Calculated properties

Compound & Symmetry & Method & Density of states within about 0.4 eV of the Fermi energy [states/eV per atom] & Mixing energy relative to Au4AgIn and Au4AgSn in the C2/m structure [meV per atom] \\
\hline
monoclinic Au8Ag2InSn & C2/m & GGA-PBEsol & 0.281 & 1.016 \\